DFT results

Si(100)-(2×1) slab fully F-capped at the dimers, one F per dimer atom, etch step F2(g) → F (on a further Ge and a further Si) + F (on a further Si), with the surface's Ge-Si parted (the first reaction of F2 near the Si-Ge back bond of (*Ge)SiF3; once the site has reacted with 2 F2; Ge in place of three of the site's Si neighbours), 1.18 nm² cell
functional: HSE06-D3(BJ)//r2SCAN+rVV10
remark: r2SCAN+rVV10 missed its lab check on barriers; a lower path may exist; another bond may react more easily; the saddle may be that of another motion
activation barrier relative to the adsorbed state: 0.19 eV
relative energy of the transition state, with the separated reactants as zero: 0.14 eV
reverse barrier: 5.76 eV
overall activation energy, taken as the largest climb from any state to a later one: 0.19 eV

a-HfO₂ with a surface OH coverage of 6.7 per nm², reaction imidazole → N2C3H3* + H* (by N-H scission), 1.19 nm² cell
functional: rev-vdW-DF2//r2SCAN+rVV10
remark: r2SCAN+rVV10 missed its lab check on barriers; one patch of a glass that a learned potential made
activation energy from the adsorbed state: 0.70 eV
transition-state level, with the zero of energy at the separated reactants: -0.64 eV